Calculated properties

hybrid DFT (HSE06) gives an iridium interstitial defect in monoclinic HfO$_2$ (charge +2, spin 1/2, about Ci symmetry, nucleus: Hf with 7 O at 2.04 to 2.25 Å and 1 Ir at 2.58 Å, 2.58 Å from the atom with the most spin, mean of 2 alike) a net spin on the atom (in its Voronoi cell) of -0.004 electrons and a net d spin on the atom (in its PAW sphere) of -0.004 electrons.

HSE06 on r²SCAN geometries predicts that a Zn atom (bonded to 4 O; 3.81 Å from the defect) at an O vacancy (charge +2; the missing O was bonded to 1 In and 3 Zn; nearest metals Zn at 2.4 Å, In at 2.4 Å, Zn at 2.5 Å, Zn at 2.7 Å and Zn at 2.9 Å) in amorphous In-Zn-O with In:Zn = 1:3 (remark: such values missed their lab check; a learned potential made the glass; the sign means little, as η is near 1) has a quadrupole coupling C_Q of ⁶⁷Zn of -15.7 MHz.

DFT (r2SCAN) gives Ni migration by the interstitial mechanism in CaF2 in Fm-3m (path: the lowest for long-range travel, charge 0) (remark: not checked against measurements) a lowest principal value of the saddle's elastic dipole less the ground state's orientation average (positive if it expands the crystal) of -7.6 eV, a middle principal value of the saddle's elastic dipole less the ground state's orientation average (positive if it expands the crystal) of -5.4 eV and a highest principal value of the saddle's elastic dipole less the ground state's orientation average (positive if it expands the crystal) of -2.3 eV.

hybrid DFT (HSE06) predicts that Pd on Si's site in zinc-blende SiGe in F-43m (an ordered alloy, charge -1, spin 1/2, about C1 symmetry, nucleus: Ge with 3 Si at 2.36 to 2.40 Å and 1 Pd at 2.39 Å, 2.39 Å from the atom with the most spin) (remark: not the lowest state that a search found; the ground state is unsure; sensitive to the k-mesh; rough, as it's sensitive to the k-mesh; the isotropic part lacks core polarization) has an isotropic ⁷³Ge hyperfine coupling a of -28.7 MHz and an axial ⁷³Ge hyperfine coupling b (A∥ = a + 2b) of -4.51 MHz.